Computed values

## Nb4AgSnC2 (P-6m2), (11-20) surface, 6.3 Å film
r2SCAN results
surface energy per unit area: 2.10 J m-2

## Mg3HgTe2Se2 (Cmm2)
PET-OMat-S (machine-learned potential) results
bulk modulus B: 38 GPa